Simulation summary

Q: What does r2SCAN+D3(BJ) give for SnTi2Se6 in P-31m, no. 162?
A: The V/N is 23.5 Å³ per atom.

Task: estimate the PET-OMat-S (machine-learned potential) result for Rh3Mn2Sb in P-3m1, no. 164 (-3% biaxial strain in the (0001) plane).
Answer: V/N 14.7 Å³ per atom

Q: What does DFT-r2SCAN give for Ta8Si in I4/mmm, no. 139?
A: The V/N is 17.5 Å³ per atom.

Task: estimate the PET-MAD-S 1.6 (machine-learned potential) result for In3PBi2 in P4/mmm, no. 123.
Answer: V/N 25.9 Å³ per atom

Q: What does DFT-PBEsol give for Al3NiNb2 in R-3m, no. 166?
A: The V/N is 14.6 Å³ per atom.

Q: What does DFT-r2SCAN give for Cr2TaHfC4 in R-3m, no. 166 (remark: doubtful)?
A: The V/N is 10.5 Å³ per atom.

Q: What does DFT-HSE06 give for Ir6CrV in P4/mmm, no. 123?
A: The V/N is 13.7 Å³ per atom.

Q: What does DFT-r2SCAN give for InSc2N in R-3m, no. 166?
A: The V/N is 17.2 Å³ per atom.

Q: What does DFT-PBEsol give for RbH3Cu2S2O10 in C2/m (remark: not the ground state)?
A: The V/N is 11.0 Å³ per atom.

Q: What does rVV10 give for C7H4Cl2Se in P21/m?
A: The V/N is 13.4 Å³ per atom.

Task: estimate the DFT-PBEsol result for CuGaF4 in P-43m (at 4 GPa).
Answer: V/N 13.7 Å³ per atom

Task: estimate the DFT-PBEsol result for Ir5V in Cmmm, no. 65.
Answer: V/N 13.8 Å³ per atom

Q: What does MACE-MPA-0 (machine-learned potential) give for Mo4W3 in Fmm2, no. 42 (at 4 GPa)?
A: The V/N is 15.6 Å³ per atom.

Q: What does PET-OMat-S (machine-learned potential) give for ordered Ga0.5Al0.5P0.625As0.375 in Pmm2, no. 25?
A: The V/N is 21.9 Å³ per atom.

Q: What does BEEF-vdW give for phosphorus(V) iodide in P4/nmm, no. 129 (at 2 GPa)?
A: The V/N is 37.9 Å³ per atom.

Q: What does MACE-MPA-0 (machine-learned potential) give for Cu3MgS2Se2 in R3m, no. 160?
A: The V/N is 20.8 Å³ per atom.